| Crystal | Symmetry | System | Theory | Remark | Result |
|---|---|---|---|---|---|
| PtAl$_2$ | Fm-3m, No. 225 | Br bound to the Al vacancy, Br coordinated by 4 Pt and 6 Al, vacancy formation energy included, Br from HBr releasing H$_2$, removed Al referenced to elemental Al | r²SCAN+rVV10 on rescaled r²SCAN geometries | not checked against measurements | E$_{sol}$ (no ZPE) 2.94 eV; zero-point-corrected dissolution energy (zero-point term from r²SCAN) 2.93 eV |
| CoSi$_2$ | Fm-3m, No. 225 | brittle cleavage along a (111) sheet of B solutes occupying Si lattice sites, C1 fluorite type, B density 2.05 nm⁻² (1/4 planar primitive cells), cell kept neutral, split between atomic planes 1.53 Å apart, Si as the outermost layer on each side | PBEsol on rescaled r²SCAN geometries | not checked against measurements | change in rigid work of separation per B atom relative to the pure crystal 0.67 eV; ideal cleavage strength (rigid separation, estimated at the opening where the r2SCAN stress peaks) 30.6 GPa; relative change in cohesive strength vs. the pure crystal (estimated at the r2SCAN peak-stress separation) 5.1 % |
| breakup of surface-bound HCOOH into adsorbed HCO and OH fragments on the (321) face of molybdenum already carrying 9.0 CO per square nanometer | - | surface cell area 1.11 nm² | optB88-vdW//rev-vdW-DF2 | the same calculation in rev-vdW-DF2 missed its lab check on clean surfaces' barriers; the layer has a lower arrangement that the search missed; the barrier may be too high, as the path starts above the reactants' lowest state; the layer rearranges into a higher form than its reference, and a lower one may exist; the search may have missed a lower arrangement of the layer; any barrier to entering the layer is left out | saddle-point energy with respect to the gaseous reactant -1.00 eV |
| gaseous S(OH)(OtBu) | - | name: (tert-butoxo)(hydroxo)sulfur | binary-encounter-Bethe (BEB) theory on Hartree-Fock orbitals with an ωB97M-V threshold | this method missed its lab check | maximum of the total ionization cross section σ$_{ion}$(E) for electron collisions 16.6 Å² |
| InP | - | In-site Cd next to In-site Cd, charge -1, spin 1/2, about C2v symmetry, nucleus: P with 4 In at 2.56 to 2.57 Å, 8.34 Å from the atom with the most spin, mean of 2 alike | PBEsol on HSE06 geometries | probably depends on the cell's size; the isotropic part lacks core polarization; in a test radical the isotropic part was over 25% off the all-electron value | isotropic component of the phosphorus-31 hyperfine tensor 8.02 MHz; ³¹P anisotropic hyperfine coupling constant b (A∥ = a + 2b) 9.74 MHz |
| Si(OH)$_3$-Si(GeH$_3$)$_3$ SiGe cluster model with its Si-Si bond oxidized by peroxyacetic acid in aqueous solution | - | stepwise oxidative pathway, 1 M etchant, 3 added explicit waters | ωB97M-V/SMD//B3LYP-D4 | this method missed its lab check | electronic energy ΔE of the prereaction complex referenced to the free reactants -57.5 kJ/mol; ΔE$_{elec}$ of TS1 (Si–O formation, H transfer) vs. separated reactants 7.0 kJ/mol; electronic energy of adduct IM1 with respect to the separated reactants -12.4 kJ/mol; ΔE(TS2, H transfer) relative to separated reactants -11.7 kJ/mol; electronic energy of the second intermediate (adduct) relative to the isolated reactants -28.0 kJ/mol; electronic energy of the third transition state relative to the separated reactants (Si-O forms, Si-Si breaks, O-O breaks and H transfer) 0.4 kJ/mol |
| Si0.5Ge0.5(100)-(2×1), with one H on each dimer atom | - | surface Si atom (bonded to H, Si and Ge, and to C of the adsorbate; 0.1 Å above the adsorbate-free surface's top heavy atom) beside reacted ZnMe2 (split into CH3Zn (on Ge) and CH3 (on Si)), coverage 0.82 per nm² | r²SCAN+rVV10 | one random arrangement of the alloy; other products may be lower | silicon–hydrogen bond length 1.49 Å; r(Si-Si) 2.36 Å; silicon–germanium bond length 2.39 Å; Si–C(ads) bond length 1.88 Å |
| clean Rh(111) | - | ordered monolayer of the phosphonic acid C6H2F5O3P (R-PO(OH)2 → RPO3H* + ½ H2, R = pentafluorophenyl), packing density 2.68 molecules/nm², 1 per supercell | rev-vdW-DF2 | - | average number of bonds between adsorbate and surface, N$_b$ 3 per molecule; average distance from the adsorbate's O to the surface Rh atoms it is bonded to 2.24 Å |
| amorphous In-Zn oxide (In:Zn = 5:1) | - | O atom (bonded to 4 In; 3.56 Å from the defect) at an O vacancy holding two H (charge +2; as one H on metal and a hydroxyl; the missing O was bonded to 3 In; nearest metals In at 1.9 Å, In at 2.2 Å, In at 2.7 Å, In at 3.1 Å and In at 3.3 Å) | LAK on r²SCAN geometries | such values missed their lab check; a learned potential made the glass | nuclear quadrupole coupling constant C_Q of ¹⁷O 1.77 MHz |
| monoclinic HfO$_2$(010) slab contacted on both sides by TiN(001) | - | Ti atom (bonded to 5 N at 2.06 to 2.12 Å; 2.2 Å from the defect's centre; 2.1 Å into the electrode from the electrode's outer plane) at an N vacancy (4.2 Å into the electrode from the electrode's outer plane) in a stack | PBEsol ΔSCF on r²SCAN geometries | atoms' shifts narrowly missed their lab check; one small model of the interface; the stack has a lower, rebuilt form | Ti 2p core-level shift relative to the same atom in the defect-free structure -0.20 eV; Ti 2p initial-state shift referenced to the same atom without the defect -0.26 eV; Ti 2p chemical shift due to final-state effects, relative to the same atom in the defect-free system 0.06 eV |
| reactant-side complex in the gas-phase protolytic ligand exchange VCl4 + (CH3)2NNH2 → V(CH3N(CH3)NH)Cl3 + HCl | - | doublet | ωB97X-D3(BJ) | - | H–Cl distance (bond formed in the reaction) 2.54 Å; H-Cl Mayer bond order (bond formed by the reaction) 0.04 |
| reaction Ir(hfac)(CO)2(g) + 9/7 (CH3)3CNH2(g) → Ir(s) + 24/7 C2H2(g) + 9/7 HCN(g) + 4 CO(g) + 1/2 H2(g) + 6 HF(g) | - | hfac: hexafluoroacetylacetonate | rev-vdW-DF2 | this method missed its lab check, putting depositions too far uphill | E$_{elec}$(products) − E$_{elec}$(reactants) 13.07 eV; Gibbs free energy of reaction at 200 °C and 1 bar partial pressure of each gas 2.38 eV; Gibbs free energy of reaction at 300 °C and 1 bar partial pressure of each gas 0.40 eV; Gibbs free energy of reaction at 400 °C and 1 bar partial pressure of each gas -1.59 eV |
| quartz (SiO$_2$) | P3$_2$21, No. 154 | O-site N next to Si-site Hf, +2 charge state, S = 1/2, symmetry close to C1 | HSE06 | - | total spin-up minus spin-down population of the Hf atoms 0.01 electrons; total spin-up minus spin-down population of the N atoms 0.61 electrons; total spin-up minus spin-down population of the O atoms 0.37 electrons; total spin-up minus spin-down population of the Si atoms 0.01 electrons |
| the reaction ScCl3* → ScCl2* + Cl* on Al/Sc-terminated Al3Sc(111) precovered with 8.6 CH3 per nm² | - | 1.16 nm² cell | harmonic transition-state theory on RPBE//rev-vdW-DF2 | the layer rearranges into a higher form than its reference, and a lower one may exist; only an estimate, as no saddle converged; may be too fast, as any rise to the separated fragments isn't counted | 200 °C forward rate constant, log10(k/s⁻¹) -14.7; 300 °C forward rate constant, log10(k/s⁻¹) -10.1; 400 °C forward rate constant, log10(k/s⁻¹) -6.9 |
| an extra Y atom in amorphous Ta4N | - | relaxed from the largest voids, mean over sites | PBEsol on r²SCAN geometries | not checked against measurements; a learned potential made the glass | heat of solution relative to bulk Y 1.13 eV |
| non-crystalline Ru$_{36}$Si$_{24}$N$_{40}$ | - | prepared by the melt-quenching technique | LDA on PBEsol geometries | some light atoms bonded to each other; its elements have begun to separate, so it may depend on the cell's size; not fully relaxed; a learned potential made the glass | density of states at the Fermi level 0.45 states/(eV atom) |